Calculated properties

Q: What does DFT-r2SCAN give for BiRhSb (space group P21/c, No. 14)?
A: The average net Bader charge per Rh atom is -0.56 e, the average net Bader charge per Bi atom is 0.30 e and the average net Bader charge per Sb atom is 0.26 e.

Task: estimate the r²SCAN+rVV10 result for SnCaSb (space group P4/nmm, No. 129).
Answer: D(EF) with spin-orbit interaction 0.29 per eV per atom

Q: What does DFT-r2SCAN give for V3Fe2Pt3 (space group Immm)?
A: The 44 component of the elastic stiffness tensor in Voigt notation is 134 GPa, the 55 component of the elastic stiffness tensor in Voigt notation is 123 GPa and the 66 component of the elastic stiffness tensor in Voigt notation is 125 GPa.

Task: estimate the DFT-r2SCAN result for Ir2Fe (space group P-3m1, No. 164).
Answer: Drude plasma frequency 6.15 eV, square root of the mean-square Fermi velocity 4.11 ×10⁵ m/s, product of resistivity and mean free path 6.30 ×10⁻¹⁶ Ω m², smallest principal plasma frequency 3.71 eV, highest plasma frequency ωp in any direction 7.06 eV and ρ0λ along the best axis 5.07 ×10⁻¹⁶ Ω m²

Task: estimate the DFT-r2SCAN result for BeZr2P (space group P21/m, No. 11).
Answer: interband imaginary permittivity ε″ at 3 eV 13 and interband imaginary permittivity ε″ at 5 eV 10

Q: What does r²SCAN+rVV10 give for SrBi2As2 (space group R-3m)?
A: The λ_dip (reflectance) is 680 nm and the reflectance at the dip is 36 %.

Task: estimate the DFT-r2SCAN result for Li3Ce2USe6 (space group C2/m).
Answer: net magnetization 0.42 Bohr magnetons per atom

Task: estimate the DFT-r2SCAN result for ordered Hf0.75Zr0.25Pt (space group Pm, No. 6).
Answer: unscreened Drude plasma frequency ħω_p 3.27 eV, unscreened plasma energy (minimum over polarisation directions) 2.99 eV, ħω of the lowest plasmon 13.83 eV, solar-weighted absorptance of an optically thick sample 48 %, daylight transmittance of a 10 nm film 24 % and hyperbolic window width 0.00 eV

Task: estimate the DFT-r2SCAN result for Pd2Ge3 (space group Pnma, No. 62).
Answer: formation energy -0.26 eV/atom

Q: What does r²SCAN+rVV10 give for C12H24AgI3S6 (space group C2/m, No. 12)?
A: The principal component of the electric field gradient at the silver site is 6.01 ×10²¹ V/m² and the ηQ(Ag) is 0.12.

Q: What does r²SCAN+rVV10 give for YHo3Na4Se8 (space group R-3m, No. 166)?
A: The volume per atom is 24.9 Å3/atom.

Q: What does DFT-r2SCAN give for Ga4RuLa (space group Pmma, No. 51)?
A: The La 5d PDOS per atom integrated over occupied states is 2.2, the centroid of the occupied La 5d PDOS (EF = 0) is -2.46 eV, the La 4f PDOS per atom integrated over occupied states is 0.2, the centroid of the occupied La 4f PDOS (EF = 0) is -1.32 eV, the Ru 4d PDOS per atom integrated over occupied states is 7.5 and the centroid of the occupied Ru 4d PDOS (EF = 0) is -2.34 eV.